{"formula": "aqueous [Sn(SO4)(H2O)3]", "case": "distorted seesaw, singlet, ligand bound by 1 sulfuryl O; ligand, in any protonation state: sulfate", "xc": "ωB97M-V/SMD//B3LYP-D4 with no outer waters", "Wiberg bond order from Sn to the ligand's sulfuryl O": 0.48, "lowest Sn–H2O bond order (Wiberg)": 0.23, "largest Sn–water Wiberg bond order": 0.36}